1. rutile O2Sn, Bi dopant on a Sn site (Bi(Sn)), total magnetic moment 1 μB for q = 0 and 0 μB for q = -1: HISS + one-dimensional multiphonon theory with HSE06 coupling (remark: near or past the s-wave limit, so it only shows fast capture; such values missed their lab check badly, and real capture can be far faster) direct MPE electron capture cross section at 300 K (initial charge 0) 2e-13 cm²
2. In-Ga-Zn oxide (amorphous, 1:3:2 metal atomic ratio), Zn atom (bonded to 4 O; 2.43 Å from the defect) at interstitial H (charge -1; as a hydroxyl; nearest metals Zn at 2.4 Å, Ga at 2.4 Å, In at 2.7 Å, Zn at 2.8 Å and Zn at 2.8 Å): LAK on r2SCAN geometries (remark: such values missed their lab check; a learned potential made the glass; metals trap two of the electrons, and in HSE06 such forms are almost never as stable as charge +1) C_Q(⁶⁷Zn) -29.1 MHz
3. In-Ga-Zn oxide (amorphous, 10:1:1 metal atomic ratio), O atom (bonded to 4 In at 2.04 to 2.24 Å), defect-free, melt-quenched sample 6: LAK on r2SCAN geometries (remark: such values missed their lab check; a learned potential made the glass) electric quadrupole coupling constant C_Q of the O-17 nucleus -1.22 MHz
4. alpha-Al2O3 in No. 167, La–Zr defect pair (La(Al)–Zr(Al)), Q = -1, S = 1, ~C1: PBEsol on HSE06 geometries spin population summed over all Al atoms 0.08 electrons, spin population summed over all La atoms 0.33 electrons, spin population summed over all O atoms 0.56 electrons, spin population summed over all Zr atoms 1.03 electrons
5. BCl3 adsorbed on the clean β-Si3N4(10-10) surface, coverage 0.76 per nm², reacted: split into BCl2 (on N) and Cl (on Si), 1 B-Cl bond opened: RPBE-D3//r2SCAN+rVV10 (remark: not checked against measurements; other products may be lower) ΔE_ads, reactive, from the gas phase (exothermic < 0) -4.13 eV
6. amorphous Ga-Zn oxide (Ga:Zn = 5:1), Ga atom (bonded to 4 O at 1.82 to 1.88 Å), defect-free, quenched sample 4: LAK on r2SCAN geometries (remark: such values missed their lab check; a learned potential made the glass) ⁷¹Ga quadrupole coupling constant (C_Q) 14.1 MHz
7. intact Si–O bond near the interface of monoclinic-phase HfO2(001) on amorphous SiO2, 0.6 Å into the amorphous SiO2 from interface 1, total charge 0, reaction: Si-O + HCl → Si-Cl + H-O: r2SCAN + harmonic transition-state theory (remark: one path at one site in one model; the bonds that change differ from those named; an end point may not be fully relaxed; only H's modes are counted; no tunnelling; not checked against measurements) ratio of forward rate constants for H and D, k_f(H)/k_f(D), at 125 °C 2.3, ratio of forward rate constants for H and D, k_f(H)/k_f(D), at 400 °C 1.8, kinetic isotope effect on the reverse rate constant, k_H/k_D, at 125 °C 3.8, kinetic isotope effect on the reverse rate constant, k_H/k_D, at 400 °C 2.3
8. amorphous In-Ga-Zn oxide (In:Ga:Zn = 2:1:3), In atom (bonded to 5 O; to 6 O without the defect; 2.49 Å from the defect) at an O vacancy with one H 3.7 Å away (charge +1; as H on metal; the missing O was bonded to 3 In and 2 Zn; the metals nearest to the vacant site are Zn at 2.2 Å, In at 2.2 Å, In at 2.3 Å, In at 2.5 Å and Zn at 2.5 Å): HSE06 on r2SCAN geometries (remark: such values missed their lab check, which had only other elements; a learned potential made the glass) ¹¹⁵In nuclear quadrupole coupling constant (C_Q) -234 MHz
9. the gas-phase protolysis Al(C2H5)(CH3O)2 + CH3OH → Al(CH3O)3 + C2H6: CCSD(T)//ωB97X-D3(BJ) (remark: the same calculation in ωB97M-V missed its lab check on activation energies) enthalpy of activation at 298 K (singlet pathway, from separated reactants) -11.3 kJ mol⁻¹
10. thermal Ni(CH2CHCH2)Cp/O2 ALD of Ni on Ni(111), doses: 10 Pa for 2 s then 100 Pa for 10 s, with 5 s purges: a mean-field microkinetic model on optB88-vdW//rev-vdW-DF2 (worse than guessing on published processes) (remark: this model missed its lab check; the growth of metal is probably false, as such processes give oxides; the model has no sink for the precursor's carbon, so any that stays limits growth; no sign that the precursor is stable; saturation is unsure, as dense layers rebuild the surface) upper bound of the ALD temperature window, 50–400 °C scan 400 °C
11. AsGa, Sn–H defect pair (Sn(Ga)–H(i)), charge +1, spin 1/2, about C3v symmetry, nucleus: Ga with 4 As at 2.45 to 2.47 Å, 4.09 Å from the atom with the most spin, mean of 3 alike: r2SCAN on HSE06 geometries (remark: this charge is never the stable one; the isotropic part lacks core polarization; in a test radical the isotropic part was over 25% off the all-electron value) isotropic hf interaction constant a of ⁶⁹Ga 21.3 MHz, dipolar hyperfine coupling T(⁶⁹Ga) (A∥ = A_iso + 2T) 5.94 MHz
12. low-density a-InGaZnO4 model with ρ = 5.53 g·cm⁻³, Zn atom (bonded to 2 O; to 3 O without the defect; 1.39 Å from the defect) at an O vacancy with one H 3.2 Å away (charge -1; as H on metal; the missing O was bonded to 3 In and 1 Ga; the metals nearest to the vacant site are Zn at 1.4 Å, In at 1.8 Å, In at 2.3 Å, Ga at 3.0 Å and Ga at 3.5 Å): HSE06 on r2SCAN geometries (remark: such values missed their lab check; a learned potential made the glass; metals trap two of the electrons, and in HSE06 such forms are almost never as stable as charge +1; includes a lasting rearrangement of the glass) C_Q(⁶⁷Zn) 31.0 MHz
13. amorphous In-Ga-Zn oxide (In:Ga:Zn = 1:4:1), Ga atom (bonded to 5 O; 2.38 Å from the defect) (the higher in shift of 2 such) at interstitial H (charge +1; as a hydroxyl; nearest metals Ga at 2.4 Å, Ga at 2.4 Å, Zn at 2.4 Å, Ga at 2.8 Å and Zn at 3.1 Å): r²SCAN (remark: not checked against measurements; a learned potential made the glass; without the cell's charged background, about 0.2 eV higher per unit of positive charge; with the core hole its sign may differ) Ga 1s BE shift (initial state only) vs. mean Ga BE of the defect-free film 0.25 eV, initial-state ΔBE(Ga 1s) vs. the same atom without the defect 0.32 eV
14. V at the Σ11 (332)[1-10] symmetric tilt grain boundary in bcc Mo, solute swapped for a Mo atom 3.8 Å from the plane of the boundary, one per 0.93 nm² of boundary area: r²SCAN (remark: this method missed its lab check) impurity segregation energy with respect to the substitutional position in bulk Mo (negative = attractive) 0.11 eV
15. interstitial Sn in organosilicate glass (SiCOH), CH3/Si = 1/3, q = +1, midgap Fermi level, mean over the most stable site in each supercell: r²SCAN (remark: not checked against measurements; the glass is a bond-switching model) formation energy in the Sn-rich limit (bulk Sn reference) 2.47 eV, solution energy with a gas-phase Sn atom as reference -0.66 eV
16. TiSi2(131) surface step CHC(ad) → C2(ad) + H(ad) (Strukturbericht C54, Si/Ti-terminated, cell edges a < b < c): harmonic transition-state theory on rev-vdW-DF2 (remark: this method missed its lab check on barriers) lg(k_fwd/s⁻¹) at 200 °C 4.2, lg(k_fwd/s⁻¹) at 300 °C 5.8, lg(k_fwd/s⁻¹) at 400 °C 6.9, lg(k_rev/s⁻¹) at 300 °C, site-normalised, unit coverages 6.6
17. amorphous HfO2/amorphous InGa3Zn2O8 heterostructure, In atom (bonded to 6 O at 2.03 to 2.39 Å; 0.9 Å from the defect's centre; 2.3 Å into the amorphous InGa3Zn2O8 from the interface) at a Ga vacancy with added H (charge +1; spin moment 1 μB; 1.4 Å into the amorphous InGa3Zn2O8 from the interface) in a stack: HSE06 (remark: one small model of the interface; includes a wider rearrangement of the stack; atoms move off their sites; the passivant doesn't stay bonded at the defect) q_IAO(In) in the ground state 1.22 e
18. amorphous SiO2 with an areal fluorine density of 4.1 atoms/nm², etch step (*O)SiF3 + HF(g) + H2O(g) → *OH + H2O(g) + SiF4(g) (HF breaking the last Si-O back bond, with H2O as the proton's relay; once the site has reacted with 2 HF), scission of the 1.60 Å bond at the Si with starting bonds Si-F 1.56, 1.57, 1.57 Å and Si-O 1.60 Å, in-plane cell area 1.45 nm²: HSE06-D3(BJ)//r2SCAN+rVV10 (remark: not checked against measurements; one patch of a glass that a learned potential made; one site of one small amorphous model; the surface is metastable, as it has a lower form) total binding energy of the two coadsorbed reactants relative to the free molecules and surface (negative if bound) -1.09 eV, ΣE(isolated products) − ΣE(isolated reactants) 0.04 eV, energy of the adsorbed products relative to the separated reactants -0.80 eV, combined desorption energy of the two volatile products 0.85 eV
19. hydroxylated (-111)-oriented monoclinic HfO2 surface with 2.3 × 10¹⁴ terminal and 2.3 × 10¹⁴ bridging OH per cm², loss peak (mostly the O-H stretch of hydrogen-bonded OH bonded to two Hf) in the infrared difference spectrum (after less before, reacting groups only, field normal to the surface, 20 cm-1 line width) of the step O-H* + AlEt3 → O-AlEt2* + C2H6, supercell cross-section 1.3 nm²: r2SCAN+rVV10 (remark: such values missed their lab check in r2SCAN+rVV10; the product may have lower forms) ν̃_harm 3115 1/cm
20. (111) face of TiN with a full O adlayer, one-third H-capped, occupying the positions of the missing next N layer, N atom (in C12H35HfN4; bonded to H, 2 C and Hf; donating an H bond to O; one of 3 alike) of reacted Hf(NEtMe)4 (turned into C12H35HfN4 (with H3 from the slab, on O)), surface concentration Γ = 0.62 nm⁻²: r2SCAN ΔSCF on r2SCAN+rVV10 geometries (remark: its lab check passed, but had no case like this; an idealized termination; other products may be lower; the hole is probably overscreened in this small cell) N 1s core-level binding energy (CLBE, Fermi-level reference, aligned to one measured peak) 400.88 eV, binding energy offset of the nitrogen 1s photoemission peak from the substrate's own peak 3.66 eV, core-hole screening contribution to the N 1s BE shift relative to the substrate signal 1.77 eV
21. amorphous carbon-doped silicon oxide (SiCOH) with a methyl/Si molar ratio of one third (represented by Si30C10O55H30), reaction Si-CH3 + H2S → Si-SH + CH4 of one molecule with one Si-CH3 bond, single site chosen for a low-energy transition state: bond length 1.84 Å, Si under attack with 3 O and 1 C neighbors, departing C with 3 H and 1 Si neighbors and angles to the bond of 111°, 111° and 111°: rev-vdW-DF2 on r2SCAN+rVV10 geometries (remark: the same calculation in r2SCAN+rVV10 missed its lab check on reaction energies; the glass is a bond-switching model) energy change on reaction (starting from the free gas and the empty glass, by-product lost to the gas phase, negative if energetically favoured) -0.62 eV
22. amorphous In-Ga mixed oxide with a molar In-to-Ga ratio of 3:1, metal atom (of those within 4 Å) whose 1s level changes most at interstitial H (charge +1): r2SCAN ΔSCF (remark: not checked against measurements; a learned potential made the glass; some sites aren't minima in HSE06; some sites include a lasting rearrangement of the glass) 1σ spread of the Ga 2p core-level binding-energy shift over 8 sites where that atom is Ga 0.23 eV
23. ZrB2 in P6/mmm, dissolved Nb, rich limits set by the pure elements or spontaneous vacancies, ignoring other compounds: RPBE on r2SCAN geometries (remark: not checked against measurements; may not be converged with the cell's size; this route is in doubt) equilibrium interstitial diffusion activation energy Q in the Zr-rich limit, measured from its lowest-energy site 13.36 eV, equilibrium interstitial diffusion activation energy Q in the B-rich limit, measured from its lowest-energy site 16.35 eV
24. molybdenum atom replacing iridium at the Σ3 [1-10](111) symmetric tilt grain boundary in IrAl of CsCl type, replacing the most tightly squeezed iridium atom, one solute atom for every 0.62 nm²: r²SCAN (remark: not checked against measurements) segregation energy E_seg (zero: solute substituting in bulk IrAl, negative: bound) 0.85 eV
25. diamond-cubic Ge in Fd-3m, C on Ge's site next to N on Ge's site, net spin 0 μB at charge -1 and 1 μB at charge -2, in a metastable form at charge -1: HSE06 (remark: it has rearranged away from the named sites; one charge is never the lowest (negative U); depends on the cell's size; such energies were too low in their lab check) classical (Franck-Condon) emission energy for radiative electron capture at charge -1 0.27 eV, vertical absorption energy for exciting an electron from the defect at charge -2 to the conduction band 0.45 eV, E_em for hole capture at q = -2 (vertical, if radiative) 0.34 eV, vertical optical transition energy for hole ionization at q = -1 0.52 eV
26. a bilayer of HfSSe (S-Hf-Se from the bottom) on ZrS2 in AbC CbA stacking, sites lettered from the bottom, anions in capitals, strained to a common lattice: LDA (remark: not checked against measurements) energy measured from that of the AbC AcB stacking sequence 47.11 meV per unit cell, distance from the top atomic plane of the lower layer to the bottom atomic plane of the upper layer 3.332 Å, out-of-plane potential difference (top minus bottom, in vacuum) 9.7 mV
27. amorphous In-Ga oxide (In:Ga = 1:2), Ga atom (bonded to 5 O; 3.49 Å from the defect) at an O vacancy (charge +2; the missing O was bonded to 1 In and 2 Ga; nearest metals Ga at 2.1 Å, Ga at 2.4 Å, Ga at 2.8 Å, In at 3.2 Å and Ga at 3.4 Å): LAK on r2SCAN geometries (remark: such values missed their lab check; a learned potential made the glass; includes a lasting rearrangement of the glass) ⁷¹Ga quadrupole coupling constant (C_Q) 19.6 MHz
28. monoclinic O2Zr, Ta–vacancy defect pair (Ta(Zr)–V(O)), most stable configuration of each charge state: DD-r2SCAN (remark: not checked against measurements) algebraically smallest eigenvalue of P_ij, the elastic dipole tensor, in the +1 charge state with E_F at the valence-band edge (positive if the crystal expands) -8.9 eV, intermediate principal value of the elastic dipole tensor (positive = expansive) for charge state +1, Fermi level at the VBM -7.0 eV, most positive principal value of the elastic dipole tensor for charge state +1, Fermi level pinned at the VBM (positive for an expansive defect) -4.7 eV
29. one Cl2 molecule on free-standing monolayer h-BN with a triangular 16-atom hole (ten B and six N) whose 12 rim atoms are replaced by O, relaxed defect with distinct sides, one designated upper: r2SCAN+rVV10 (remark: r2SCAN+rVV10 missed its lab check on the few such cases measured) adsorption energy (in its physisorption well on the way in from above, negative if bound) -0.257 eV
30. adsorbate-free Pt (111) facet, C atom (bonded to O and 2 C, and to Pt of the surface; C-O 1.34 Å, C-C 1.43 to 1.53 Å, C-surface Pt 2.24 Å) of intact adsorbed hexafluoroacetylacetone (enol), surface concentration Γ = 0.94 nm⁻²: RPBE ΔSCF on r2SCAN+rVV10 geometries (remark: its lab check passed, but had no case like this) C 1s core-level binding energy (CLBE, Fermi-level reference, aligned to one measured peak) 285.89 eV
31. Gd–Si co-doped polar o-phase Hf0.5Zr0.5O2 (Pca2_1) with Gd on 6.25% and Si on 3.12% of cation sites, compensated by vacancies on 1.56% of O sites, zero stress, single Zr15Hf14Gd2SiO63 SQS, single domain, axis 1 ∥ long axis, axis 3 ∥ P (fluorite reference): HSE06 (remark: not checked against measurements) stiffness tensor element c11 314 GPa, stiffness tensor element c22 372 GPa, stiffness tensor element c33 382 GPa, stiffness tensor element c23 123 GPa, stiffness tensor element c13 102 GPa, stiffness tensor element c12 119 GPa
32. second intermediate in the aqueous cleavage of the Si-Si bond of Si(OH)2-Si on an edge of a ten-atom cage cut from silicon and capped with H, as on a (100) face (a cluster model of silicon) by OH⁻ with N(CH3)4⁺, 3 further explicit waters, etchant at 1 mol/L, its parts already together, associative path; at this point: with the bond broken and a new group on the center: ωB97M-V/SMD//B3LYP-D4 IAO charge on the central Si atom 1.54 e, charge of the departing Si atom in the intrinsic atomic orbital basis -0.41 e